First-principles data

Compound	Space group	Functional	Result
HfGeO4	Pmmm	r²SCAN	S-wave velocity of the polycrystalline material 3.827 km s⁻¹; Debye temperature Θ_D from the average sound velocity 570.9 K
CrCo2Ni2	C2/m, no. 12	PET-OMat-S (machine-learned potential)	S-wave velocity of the polycrystalline material 3.482 km s⁻¹; Debye temperature Θ_D from the average sound velocity 520.2 K
CsK2Br3	Immm, no. 71	PBEsol	S-wave velocity of the polycrystalline material 1.468 km s⁻¹; Debye temperature Θ_D from the average sound velocity 143.5 K
Cs2Li3H5	C2/m, no. 12	PBEsol	S-wave velocity of the polycrystalline material 2.040 km s⁻¹; Debye temperature Θ_D from the average sound velocity 264.9 K
LiInSSe	I212121, no. 24	PBEsol	S-wave velocity of the polycrystalline material 1.927 km s⁻¹; Debye temperature Θ_D from the average sound velocity 222.7 K
Y3CuPd2In3	P-6, no. 174	PET-MAD-S 1.6 (machine-learned potential)	S-wave velocity of the polycrystalline material 2.100 km s⁻¹; Debye temperature Θ_D from the average sound velocity 251.3 K
La2YScO6	P-6m2, no. 187	PBEsol	S-wave velocity of the polycrystalline material 2.898 km s⁻¹; Debye temperature Θ_D from the average sound velocity 361.8 K
K3TlF4	Pm-3m, no. 221	PBEsol	S-wave velocity of the polycrystalline material 1.972 km s⁻¹; Debye temperature Θ_D from the average sound velocity 243.7 K
SbInS3	P21/m, no. 11	PBEsol	S-wave velocity of the polycrystalline material 1.742 km s⁻¹; Debye temperature Θ_D from the average sound velocity 199.7 K
Zr2SnGeO8	Cmmm, no. 65	r²SCAN	S-wave velocity of the polycrystalline material 4.279 km s⁻¹; Debye temperature Θ_D from the average sound velocity 623.7 K
Ti4CoCuAl4	Amm2, no. 38	HSE06	S-wave velocity of the polycrystalline material 4.110 km s⁻¹; Debye temperature Θ_D from the average sound velocity 554.1 K
SnSi6C7	R3m	PBEsol	S-wave velocity of the polycrystalline material 6.342 km s⁻¹; Debye temperature Θ_D from the average sound velocity 933.9 K
Ca4BiTeSBr	I-4m2, no. 119	PBEsol	S-wave velocity of the polycrystalline material 2.367 km s⁻¹; Debye temperature Θ_D from the average sound velocity 255.2 K
SnPbC3Si3	Pm, no. 6	r²SCAN	S-wave velocity of the polycrystalline material 2.463 km s⁻¹; Debye temperature Θ_D from the average sound velocity 323.0 K
Sn4SiGe5	R3m, no. 160	PET-OMat-S (machine-learned potential)	S-wave velocity of the polycrystalline material 2.410 km s⁻¹; Debye temperature Θ_D from the average sound velocity 261.1 K
GaAlBP3	Imm2	PBEsol	S-wave velocity of the polycrystalline material 4.422 km s⁻¹; Debye temperature Θ_D from the average sound velocity 566.9 K; orientationally averaged effective hole mass (harmonic average) 0.280 m₀